Compound	System	Method	Remark	Reaction energy ΔE for taking up the ligand [eV]
fluorinated bixbyite In2O3(111) with 3.4 F/nm²	reaction In* + F* + SiI4(g) → InI* + SiFI3(g) at a top In atom (originally bonded to 3 O and 3 F), periodic surface cell, 1.78 nm² in area	RPBE//r2SCAN+rVV10	not checked against measurements	-0.80
MgCl2(10-14) surface	reaction Mg* + TMEDA(g) → Mg(TMEDA)* (TMEDA = tetramethylethylenediamine) at a top Mg atom (originally bonded to 5 Cl), periodic surface cell, 1.56 nm² in area	RPBE//r2SCAN+rVV10	not checked against measurements	-0.21